Calculated properties

Sc<sub>2</sub>LaAl<sub>9</sub> in No. 166 was studied in LDA, where its atomic volume equals 18.2 A^3/atom. Within PBEsol, ScAu<sub>2</sub>Sb in No. 139 is found to have a direction-averaged resistivity scaling figure of merit (ρ<sub>0λ</sub>) of 12.59 10⁻¹⁶ Ω m², a ρ<sub>0λ</sub> within the basal plane of 15.20 10⁻¹⁶ Ω m², an out-of-plane (c-axis) ρλ product of 9.366 10⁻¹⁶ Ω m², a ν<sub>VRH</sub> of 0.403, a polycrystalline longitudinal sound velocity of 3.478 km/s and a transverse acoustic velocity v<sub>T</sub> in polycrystalline form of 1.404 km/s. Within HSE06, PtCu<sub>3</sub> in No. 221 (under biaxial strain of +1.2% in the (001) plane) (remark: doubtful) is found to have an average electron speed at the Fermi level of 8.459 10⁵ m/s. WGeSi in No. 12 was studied in r2SCAN (remark: doubtful), where its Drude plasma energy ħω_p averaged over directions equals 2.670 eV. Within PBEsol, Fe<sub>2</sub>Ni<sub>3</sub>Ag in No. 123 is found to have a magnetic moment per atom of 1.14 μB/atom. RbNa<sub>4</sub>AuP<sub>2</sub> in No. 166 was studied in HSE03, where its average electron effective mass equals 0.52 m_0. Within r2SCAN, 9R-barium ruthenium trioxide (-2.4% axial strain in the [11-20] direction) is found to have a strain energy per atom of 3.907 meV/atom and a uniaxial stress σ (positive in tension) of -3.794 GPa. Within PBEsol, SrNiSeO6 in P312 (remark: doubtful) is found to have an ε<sub>s</sub> of 11.2. Within PBEsol, TiTaPtAl<sub>3</sub> in No. 38 is found to have a calculated band gap of 0.00 eV. the indium gallium aluminum phosphide InGaAl₂P₄ in No. 38 (+0.5% isotropic strain within the (001) plane) was studied in PBEsol, where its atomic volume equals 21.6 A^3/atom. Within r²SCAN+D3(BJ), In2SeS in Cm (+2% uniaxial strain along [010]) (remark: doubtful: two programs disagree under rev-vdW-DF2) is found to have a c of 4.543 Å and a distance from Se to its farthest first-shell neighbor of 2.691 Å. KRhSe<sub>2</sub> in No. 164 was studied in HSE06, where its calculated band gap equals 1.84 eV. TaPd<sub>5</sub> in No. 65 (under biaxial strain of +1.6% in the (010) plane) was studied in HSE06, where its calculated band gap equals 0.00 eV. LiCo<sub>2</sub>IO<sub>6</sub> in No. 146 was studied in SevenNet-0 (machine-learned potential) (remark: doubtful: it relaxed to a cell whose proportions differ from the given one's by over 8%; without LO-TO splitting), where its highest optical phonon frequency at Γ equals 596 cm⁻¹. SnPtSe<sub>4</sub> in No. 74 was studied in PBEsol, where its Debye temperature from elastic wave velocities equals 204.4 K. hafnon (hafnium orthosilicate) (ε<sub>biax</sub> = +3% in the (001) plane, all other strains zero) was studied in r2SCAN, where its mean distance to the closest neighbouring atom equals 1.734 Å, its minimum distance from Hf to its nearest neighbors equals 2.198 Å and its distance from Hf to its farthest first-shell neighbor equals 2.263 Å.